Compound & Space group & Functional & Result \\
\hline
ordered AlP$_{0.6}$As$_{0.4}$ & No. 160 & DFT-PBE & lowest Γ-point phonon frequency excluding acoustic modes (imaginary reported as negative) 60.30 cm-1; ⟨ε$_{∞}$⟩ 8.633 \\
TaAl$_{3}$O$_{7}$ & No. 20 & MACE-MPA-0 (machine-learned potential) & lowest Γ-point phonon frequency excluding acoustic modes (imaginary reported as negative) -251.8 cm-1 \\
SrCaHf2O6 & I-42m & MACE-MPA-0 (machine-learned potential) & lowest Γ-point phonon frequency excluding acoustic modes (imaginary reported as negative) -127.3 cm-1 \\
ordered AlTe$_{0.25}$Se$_{0.375}$S$_{0.375}$ & No. 156 & PET-MAD-S 1.6+D3(BJ) (machine-learned potential) & lowest Γ-point phonon frequency excluding acoustic modes (imaginary reported as negative) 10.93 cm-1 \\